Computed values

## SnSr3Te4 (space group P4/mmm, tetragonal)
r2SCAN+rVV10 results
shear modulus: 23.0 GPa
elastic modulus: 57.6 GPa
Poisson ratio: 0.25
crystal density: 5.16 g/cm³
bulk modulus: 38.5 GPa
universal elastic anisotropy (A_U): 1.6

## BaBi2Ga (space group C2/c, monoclinic)
r2SCAN+rVV10 results
shear modulus: 16.2 GPa
elastic modulus: 41.8 GPa
Poisson ratio: 0.29
crystal density: 7.97 g/cm³
bulk modulus: 33.0 GPa
universal elastic anisotropy (A_U): 0.66

## CuGa2Ti2 (space group P4/mbm, tetragonal)
DFT-r2SCAN results
shear modulus: 85.3 GPa
elastic modulus: 210 GPa
Poisson ratio: 0.23
crystal density: 6.50 g/cm³
bulk modulus: 131 GPa
universal elastic anisotropy (A_U): 0.42

## CuSc2Ti (space group P4/mmm, tetragonal)
DFT-r2SCAN results
shear modulus: 30.9 GPa
elastic modulus: 81.6 GPa
Poisson ratio: 0.32
crystal density: 4.36 g/cm³
bulk modulus: 76.0 GPa
universal elastic anisotropy (A_U): 1.8